Simulation summary

1. non-crystalline lanthanum silicon aluminum zirconium oxide (La0.61Si0.22Al0.11Zr0.06O1.64): r2SCAN with HSE06's shift (remark: a learned potential made the glass) computed optical band gap (Tauc) 5.556 eV, refractive index (633 nm) 1.931
2. non-crystalline titanium zirconium tantalum aluminum oxide (Ti0.36Zr0.27Ta0.24Al0.13O2.055): r2SCAN with HSE06's shift (remark: a learned potential made the glass) computed optical band gap (Tauc) 4.302 eV, refractive index (633 nm) 2.178
3. non-crystalline LaAlON (24.3 at.% La, 19.1 at.% Al, 39.6 at.% O and 17 at.% N): r2SCAN with HSE06's shift (remark: a learned potential made the glass) computed optical band gap (Tauc) 3.588 eV, refractive index (633 nm) 2.134
4. amorphous P11Te89: r2SCAN with HSE06's shift (remark: a learned potential made the glass; this method failed a lab check: Tauc gap, between like materials) computed optical band gap (Tauc) 0.462 eV
5. amorphous Sb38Ge24Se38: r2SCAN with HSE06's shift (remark: a learned potential made the glass; this method failed a lab check: Tauc gap, between like materials) computed optical band gap (Tauc) 0.602 eV
6. non-crystalline Si-doped ZrO2 (12 cation % Si): r2SCAN with HSE06's shift (remark: a learned potential made the glass) computed optical band gap (Tauc) 5.124 eV, refractive index (633 nm) 2.135
7. non-crystalline lead tellurium oxide (Pb0.4Te0.6O1.6): r2SCAN with HSE06's shift (remark: a learned potential made the glass) computed optical band gap (Tauc) 3.554 eV, refractive index (633 nm) 2.266
8. amorphous Si81Na11B8 oxide: r2SCAN with HSE06's shift (remark: a learned potential made the glass) computed optical band gap (Tauc) 7.453 eV, refractive index (633 nm) 1.476
9. non-crystalline SiCaON (22.3 at.% Si, 21.4 at.% Ca, 37.2 at.% O and 19.2 at.% N): r2SCAN with HSE06's shift (remark: a learned potential made the glass) computed optical band gap (Tauc) 4.840 eV, refractive index (633 nm) 1.801
10. amorphous As18Ge15Se67: r2SCAN with HSE06's shift (remark: a learned potential made the glass; this method failed a lab check: Tauc gap, between like materials) computed optical band gap (Tauc) 1.769 eV
11. non-crystalline tin zinc aluminum oxide (Sn0.54Zn0.29Al0.17O1.625): r2SCAN with HSE06's shift (remark: a learned potential made the glass) computed optical band gap (Tauc) 2.621 eV, refractive index (633 nm) 1.996
12. non-crystalline silicon aluminum boron oxide (Si0.71Al0.15B0.14O1.855): r2SCAN with HSE06's shift (remark: a learned potential made the glass) computed optical band gap (Tauc) 7.149 eV, refractive index (633 nm) 1.466